## Mg3CdTe4 [P-43m], (331) surface
r2SCAN+rVV10 results
γ_surf: 0.54 J m⁻²